Crystal & Case & Method & Remark & Unrelaxed trap level (+1 → 0, initial-state geometry) above the valence band top of amorphous HfO$_{2}$ [eV] & Lattice relaxation energy following the vertical +1 → 0 transition [eV] & Unrelaxed trap level (0 → +1, initial-state geometry) above the valence band top of amorphous HfO$_{2}$ [eV] & Lattice relaxation energy following the vertical 0 → +1 transition [eV] & Mass-weighted atomic displacement on charge capture or emission, ΔQ (+1/0) [amu^½ Å] \\
\hline
V_O defect in the interface region of a-HfO$_{2}$ on a-Al$_{2}$O$_{3}$ & 1.9 Å into the amorphous Al2O3 from interface 2, at a site bonded to 3 Al + 1 Hf & hybrid DFT (HSE06) & one site in one model; a metastable level; not converged with the cell's size; this method missed its lab check; includes rebonding & 5.59 & 2.51 & 1.21 & 1.87 & 15.3 \\